Computed values

BaCoAuP in No. 129 was studied in LDA, where its magnetic moment equals 0.08 μ_B/atom.
Fe5Al6 in No. 71 was studied in PBEsol, where its magnetic moment equals 0.38 μ_B/atom.